formula	space group	functional	result
trigonal CaTc2O8	P-3m1	r2SCAN+rVV10	mean Bader basin volume (Ca) 12.3 Å³; mean Bader basin volume (Tc) 10.6 Å³; mean Bader basin volume (O) 16.9 Å³
monoclinic KTlGeTe2S	C2/m	r2SCAN+rVV10	electrons per atom (filled shells, S 3p) 4.6; band centre from the valence band top (filled shells, S 3p) -3.15 eV
trigonal Sc2Ni6Si	P-3m1	DFT-r2SCAN	field gradient Vzz (Sc) 0.57 ×10²¹ V/m²; field gradient's asymmetry (Sc) 0.00; quadrupole coupling size (Sc) 3.04 MHz; highest NQR line (Sc) 0.651 MHz; field gradient Vzz (Ni) -2.97 ×10²¹ V/m²; field gradient's asymmetry (Ni) 0.14
monoclinic K2Tl2P2S6	C2/m	r2SCAN+rVV10	electrons per atom (filled shells, S 3p) 4.7; band centre from the valence band top (filled shells, S 3p) -2.03 eV
rhombohedral FrPrTe2	R-3m	r2SCAN+rVV10	electron density of states mass 1.2 m_e; effective density of conduction states at 300 K 3.3e+19 per cm³; distance to the next conduction band 1.99 eV; hole mass 0.59 m_e; hole density of states mass 1.2 m_e; effective density of valence states at 300 K 3.4e+19 per cm³
monoclinic Tl3LaPu2Se6	C2/m	r2SCAN+rVV10	electron density of states mass 12 m_e; effective density of conduction states at 300 K 1e+21 per cm³; distance to the next conduction band of its spin 0.01 eV; hole mass 23 m_e; hole density of states mass 7.7 m_e; effective density of valence states at 300 K 5.3e+20 per cm³
monoclinic C16H12ClNO2S	Cc	r2SCAN+rVV10	mean Bader basin volume (C) 9.9 Å³; mean Bader basin volume (H) 6.1 Å³; mean Bader basin volume (O) 18.1 Å³; mean Bader basin volume (N) 12.8 Å³; mean Bader basin volume (S) 27.4 Å³; mean Bader basin volume (Cl) 28.5 Å³
CaFeIrSi2	I-4m2	r2SCAN+SOC	magnetic anisotropy constant 2.16 MJ/m³; magnetic anisotropy energy 1.1 meV per magnetic atom
monoclinic BaEuI4	C2/c	r2SCAN+rVV10 shifted to the HSE06 gap	refractive index at 589 nm (at 63° from a) 1.88; refractive index at 589 nm (along b) 1.89; refractive index at 589 nm (at 25° from c) 1.90
monoclinic Cd2PdF8	C2/m	DFT-r2SCAN	nearest neighbours (Pd–F) 1.91 Å; nearest neighbours (Cd–F) 2.23 Å
monoclinic La3IrZn3	C2/m	DFT-r2SCAN	states at the Fermi level per eV per atom of its element (La 5d) 1.17; states at the Fermi level per eV per atom of its element (La 4f) 0.12; states at the Fermi level per eV per atom of its element (Ir 5d) 0.25; states at the Fermi level per eV per atom of its element (Zn 3d) 0.012
orthorhombic NaLiCaBr4	Imma	r2SCAN+rVV10	distance to the next valence band 0.00 eV
monoclinic CuAlBr2Cl2	C2	r2SCAN+rVV10	mean electron effective mass 0.39 m_e
tetragonal Sr2Zn4GaSn3	P-4m2	DFT-r2SCAN	formation energy -0.41 eV/atom
orthorhombic Sr3MgCu3	Cmcm	DFT-r2SCAN	elastic constant (C44) 15.6 GPa; elastic constant (C55) 19.7 GPa; elastic constant (C66) 22.0 GPa
trigonal RbAgMn2Br8	P-3	DFT-HSE06	calculated least direct gap 0.41 eV
rhombohedral Ce3PuO8	R-3m	r2SCAN+U	formation energy -3.73 eV/atom
LiVO(PO4)·2H2O	Cmce	r2SCAN+U shifted to the HSE06 gap	onset of direct absorption at 1 per μm 4.21 eV; calculated onset above band gap 0.30 eV; onset of direct absorption at 10 per μm 6.87 eV; direct absorption at 589 nm 0.00 per μm; efficiency of an ideal solar cell 0.5 μm thick by direct absorption 0.0 %
hexahydroborite (Ca[B(OH)4]2·2H2O)	-	r2SCAN+rVV10	electron density of states mass 0.55 m_e; effective density of conduction states at 300 K 1e+19 per cm³; distance to the next conduction band 2.01 eV; hole mass 4.5 m_e; hole density of states mass 5.1 m_e; effective density of valence states at 300 K 2.9e+20 per cm³
hexagonal KCuTe	P6_3/mmc	DFT-r2SCAN	r2SCAN gap without the coupling 1.16 eV
orthorhombic Ag2SbTe3	Immm	r2SCAN+rVV10	formation energy -0.07 eV/atom
SrAl3Si	I4mm	DFT-r2SCAN	field gradient Vzz (Sr) 0.33 ×10²¹ V/m²; field gradient's asymmetry (Sr) 0.00; quadrupole coupling size (Sr) 2.45 MHz; highest NQR line (Sr) 0.408 MHz; field gradient Vzz (Si) -0.01 ×10²¹ V/m²
Ca4HoO(BO3)3	Cm	DFT-r2SCAN	mean electron effective mass 0.66 m_e
orthorhombic La2NiPdZn4	Amm2	DFT-r2SCAN	plasma frequency 3.98 eV; rms Fermi velocity 5.15 ×10⁵ m/s; resistivity times mean free path 16.6 ×10⁻¹⁶ Ω m²; lowest plasma frequency 3.09 eV; highest plasma frequency 4.85 eV; resistivity times mean free path along best axis 11.7 ×10⁻¹⁶ Ω m²